DFT results

C (space group Fd-3m, no. 227), Mg substitutional (Mg_{C})
functional: r²SCAN
remark: this charge state isn't settled
d_min(Mg–C), q = +1: 1.85 Å
magnitude of the Mg displacement from its lattice site for defect charge +1: 0.02 Å

Al3Sc (space group Pm-3m, no. 221), P interstitial migration
functional: PBEsol + harmonic transition-state theory on rescaled r2SCAN geometries and vibrations
remark: not checked against measurements; most of the impurity would be trapped at vacancies, so a measured diffusivity would be lower
log10 diffusivity (m²/s, T = 100 °C): -28.7
log10 diffusivity (m²/s, T = 400 °C): -18.8
log10 diffusivity (m²/s, T = 800 °C): -14.3
activation energy for diffusion from the Arrhenius slope at 400 °C: 1.63 eV
common logarithm of the diffusion frequency factor D₀ in m²/s at 400 °C: -6.6

bare W(110), reaction Hf(NMe2)4 → Hf(NMe2)3* + NMe2* (Hf(NMe2)4 = tetrakis(dimethylamido)hafnium) at a full inhibitor layer of methoxytrimethylsilane (bound by SiMe3(OMe) → SiC4H11O* + ½ H2; 2.7 per nm²), 1.48 nm² cell
functional: rev-vdW-DF2//r2SCAN+rVV10
remark: not checked against measurements; the inhibitors move aside, over an unknown barrier
transition-state energy relative to the separated reactants: 1.82 eV
activation energy from the adsorbed state: 2.33 eV
transition-state energy difference between the inhibited and uninhibited surfaces (inhibited − uninhibited, each at its best site): 4.82 eV
reaction energy to the adsorbed products, relative to the separated reactants: 0.49 eV

a free-standing (011) film of 5 cation layers cut from polar orthorhombic (Pmn21) HfO2, indexed on a 3.4 × 5.1 × 3.8 Å cell, bare, faces named by its polarization as cut
functional: r2SCAN+rVV10
remark: not checked against measurements
relative energy of the parent bulk polymorph, referenced to bulk monoclinic P21/c: 109.9 meV per cation

TiN (space group Fm-3m), (3 -1 1) surface, unreconstructed, vicinal to (100), second lowest-energy edge termination in PBEsol at midway chemical potentials, whose least coordinated atom is Ti with 3 neighbours, with 0.5 fewer N atoms per period than the crystal and its terraces would have
functional: GGA-PBEsol
remark: not checked against measurements
work function Φ: 3.37 eV

H-terminated Si(100)-(2×1), one H per surface dimer atom, AsH3 adsorbed, slab cell with a surface area of 1.18 nm²
functional: r2SCAN+rVV10
change in the cell's dipole moment on adsorption (positive if its positive end points outward): 0.03 e Å
ΔE_ZPE of adsorption: 0.03 eV
entropy of adsorption in the harmonic approximation at 250 °C and 1 bar: -120 J/(mol K)

N-vacancy defect near the interface between Al2O3 and GaN(0001), GaN side of interface 2, the N-face (000-1) of GaN facing Al2O3, 3.5 Å in, 4 Ga neighbours
functional: HSE06
remark: one site in one model; not converged with the cell's size; this method missed its lab check; includes rebonding
mass-weighted structural difference between the equilibrium geometries in charge states +3 and +1: 8.4 amu^½ Å

the first transition state in the aqueous cleavage of the Ge-Si bond of Ge(OSiH3)3-SiH3 (a cluster model of SiGe under its native oxide) by OH⁻, 3 further explicit waters, etchant at 1 mol/L, associative path; at this point: Ge-O forms and H transfer
functional: ωB97M-V/SMD//B3LYP-D4
Wiberg bond order (WBO) of the germanium–silicon bond to the leaving group: 0.91
IAO charge on the central Ge atom: 1.29 e
IAO-derived partial atomic charge on the Si being displaced: 0.46 e
Wiberg index of the developing Ge···O bond: 0.17

the reaction SiH3I* → SiH3* + I* on Ni/Si-terminated NiSi(111)
functional: optB88-vdW//rev-vdW-DF2
remark: the same calculation in rev-vdW-DF2 missed its lab check; the saddle is mainly another motion than the bond's breaking
activation barrier relative to the adsorbed reactant: 0.26 eV
transition-state energy relative to the gas-phase reactant: -0.32 eV

CuAu-I Ga0.5Al0.5As, Mo interstitial (Mo_{i}), atomically ordered alloy
functional: HSE06
remark: a lower state may be missing; this method missed its lab check on levels
zero-phonon line for electron capture in charge state +1: 0.94 eV
reorganization energy for electron capture by the q = +1 defect: 0.15 eV
average phonon energy for electron capture in charge state +1: 29 meV
lower bound on the Huang–Rhys factor S for electron capture in charge state +1: 5.3
classical NMP barrier (e⁻ capture, initial charge state +1): 1.01 eV
photoluminescence peak energy for radiative recombination of a conduction-band electron with the defect in charge state +1: 0.78 eV

gas-phase dissociation ZnMe(SiH3) → Zn(SiH3) + CH3
functional: B2GP-PLYP-D3(BJ)//ωB97X-D3(BJ)
remark: not checked against measurements
BDE at 0 K: 2.94 eV

isolated neutral Rh–Ba diatomic system, most stable electronic state found within the spin-unrestricted approach
functional: scalar-relativistic r2SCAN
Nα − Nβ at R = 1.4 Å: 1
Nα − Nβ at R = 1.5 Å: 1
Nα − Nβ at R = 1.6 Å: 1
Nα − Nβ at R = 1.8 Å: 1
Nα − Nβ at R = 2 Å: 1
Nα − Nβ at R = 2.2 Å: 1